Computed values

1. amorphous In-Ga-Zn-O (In:Ga:Zn = 1:3:2), O atom (bonded to 1 In, 2 Ga and 1 Zn; 2.37 Å from the defect) at an O vacancy holding two H (charge 0; as two H on metals; the missing O was bonded to 2 Ga and 2 Zn; nearest metals Zn at 1.9 Å, Ga at 2.0 Å, Ga at 2.1 Å, Zn at 2.4 Å and Zn at 3.4 Å): LAK on r2SCAN geometries (remark: such values missed their lab check; a learned potential made the glass) electric quadrupole coupling constant C_Q of the O-17 nucleus 3.27 MHz
2. VSi2 (space group P6_222), random distribution of silicon vacancies, 12.2 per 100 lattice sites, or 18% of the Si sites, begun with parallel moments: GGA-PBEsol (remark: the lattice partly rebuilt itself on relaxing; a cell changed shape, which a film might not allow) approximate V share of the projected DOS at the Fermi level 91 %, approximate Si share of the projected DOS at the Fermi level 9 %
3. (2×1)-reconstructed Ge(100) surface with each dimer atom capped by a single Br, etch step (*Ge)2GeBr2 + H2O(g) → (*Ge)GeBr2(OH) + *GeH (H2O breaking the Ge-Ge back bond; once the site has reacted with 1 Br2), 1.28 nm² cell: rev-vdW-DF2//r2SCAN+rVV10 (remark: not checked against measurements; includes the strain of a crowded layer; one ligand starts as a bridge to another atom; other bonds change too) reaction energy from separated reactants to product -0.24 eV
4. hydroxylated α-Al2O3(1-102), with 4.1 terminal OH and 4.1 bridging OH per nm², ordered monolayer of the aminosilane C14H16F17NSi (O-H* + R-SiMe2(NMe2) → O-SiMe2R* + HNMe2, R = 1H,1H,2H,2H-perfluorodecyl): optB88-vdW on rev-vdW-DF2 geometries (remark: not checked against measurements; a small difference, which magnifies errors) grafting energy per additional molecule between grafting densities of 2.05 and 2.74 nm⁻² (negative = favourable) -1.6 eV
5. Zr_Zn-doped Zn2SnO4 (P4122) at 3.12% Zn-site occupancy, 7.7×10²⁰ cm⁻³, periodic array of neutral dopants, site beside 6 O, at the undoped r2SCAN lattice, site symmetry 2, no spin-orbit coupling: r²SCAN (remark: not checked against measurements; another form is close in energy, and other methods may prefer it) center of the conduction-band Zr d level relative to the valence band edge 4.43 eV, lower edge of the Zr d level in the conduction band relative to the VBM 3.98 eV, upper edge of the zirconium d resonance in the conduction band with respect to the valence-band maximum 4.77 eV, fractional occupancy f of the Zr d resonance in the conduction band 0.0 %, degree of localisation on Zr of the Zr d level in the conduction band 51 %
6. unmodified GaN (10-10) surface, ordered monolayer of the thiol C12H10S (R-SH → RS* + H*, R = biphenyl-4-yl, H* on a surface anion), 4.06 molecules per nm², 2 per cell: rev-vdW-DF2 (remark: this kind of calculation missed its lab check; such tilts were far too large) mean θ_tilt (tail axis to surface normal) 35 deg
7. hydroxylated monoclinic ZrO2(-111) (bridging OH density 4.5 nm⁻²), band of the antisymmetric Si-C stretch of CH3 bonded to Si (mixed with the rock of CH3 bonded to Si; 2 modes per cell) at the reacting site after the step O-H* + SiMe3(NMe2) → O-SiMe3* + HNMe2, 1.3 nm² cell: GGA-PBEsol (remark: such values missed their lab check in r2SCAN+rVV10; the product may have lower forms) ω_harm (intensity-weighted mean) 661 1/cm
8. alpha-quartz SiO2, Ga-Li pair (Ga(Si)–Li(i)), charge +1, spin 1/2, about C1 symmetry, nucleus: Ga with 4 O at 1.74 to 1.93 Å and 1 Li at 2.63 Å, part of the defect, 1.93 Å from the atom with the most spin: HSE (remark: HSE06, which gave the structure, may spread the hole too far; the isotropic part lacks core polarization) principal value of A(⁶⁹Ga) closest to zero -57.9 MHz, intermediate-magnitude principal value of the ⁶⁹Ga hyperfine tensor -60.2 MHz, ⁶⁹Ga principal hyperfine coupling constant (largest in magnitude) -62.8 MHz
9. Mg-doped polar orthorhombic Hf0.5Zr0.5O2 (Pca2₁) with Mg on 3.12% of cation sites and charge-compensating vacancies on 1.56% of O sites, (001) film at +3% biaxial strain, one quasi-random Zr16Hf15MgO63 cell, lowest unconstrained path found for polarization reversal in 32 formula units: HSE06 on r2SCAN+rVV10 geometries calculated electronic band gap (at the transition state) 5.20 eV
10. β-SiC, Cu on the Si site (Cu(Si)), net spin 3 μB at charge 0 and 2 μB at charge -1: HISS (remark: the spin is unsure) total mass-weighted distortion ΔQ (0/-1) 0.92 amu^½ Å, maximum ionic displacement between the 0 and -1 charge states 0.08 Å
11. gaseous Ir(OH)3, name: trihydroxoiridium: binary-encounter-Bethe (BEB) theory on G0W0 levels//ωB97X-D3(BJ) (remark: not checked against measurements) electron collisional ionisation rate coefficient in a Maxwellian plasma with kT_e = 2 eV 5.4e-16 m³/s, electron collisional ionisation rate coefficient in a Maxwellian plasma with kT_e = 3 eV 3.6e-15 m³/s, electron collisional ionisation rate coefficient in a Maxwellian plasma with kT_e = 5 eV 2e-14 m³/s, electron collisional ionisation rate coefficient in a Maxwellian plasma with kT_e = 10 eV 9.3e-14 m³/s
12. bare Al(111) surface, ordered monolayer of the phosphonic acid C18H39O3P (R-PO(OH)2 → RPO3* + H2, R = octadecyl), 3.63 molecules per nm², 1 per cell: rev-vdW-DF2 (remark: this kind of calculation missed its lab check; such changes were mostly too negative; a thicker slab binds a little more weakly) coating-induced work function change -1.17 eV